Computed values

r²SCAN gives K2Ni3S4 (Fddd) (at 300 K) a lattice thermal conductivity along the a axis of 3.1 W/m·K, a lattice thermal conductivity along the b axis of 3.2 W/m·K and a κL,c of 0.43 W/m·K.
r²SCAN+rVV10 predicts that niobium(IV) chloride (C2/m, monoclinic) (at a temperature of 600 K) has a lattice thermal conductivity along the b axis of 3.0 W/m·K.